Simulation summary

Formula; Symmetry; Case; Method; Remark; Defect formation energy [eV]
YSc2AlC; P4/mmm; neutral Y-on-Al antisite, 30-site supercell, all Δμ = 0 relative to the elemental phases; GGA-PBEsol; -; 3.2
HfGeO4; Cmmm; neutral Hf-on-Ge antisite, 24-atom cell, from the pure elements; r²SCAN; doubtful; -6.0